## NbTiC (R3m), (112̄0) facet, film 7.7 angstroms in thickness
SevenNet-l3i5 (machine-learned potential) results
E_surf: 2.49 J/m^2

## YLiPo₂ (R3̄m), (112̄0) facet, film 13.1 angstroms in thickness
HSE06 results
E_surf: 0.52 J/m^2

## tellurium trioxide (R3̄c), Be_Te center, 1 in every 8 substituted
r2SCAN+D3(BJ) results
net spin magnetic moment per cell: 4 μB
maximum local spin moment: 0.541 μB

## SnCoMn₂ (F4̄3m), (1 1 0) facet, film 4.2 angstroms in thickness
PBEsol results
remark: doubtful: the cells may be in different spin or electronic states, so their differences needn't come from the stated change
magnetic moment: 2.13 Bohr magnetons per atom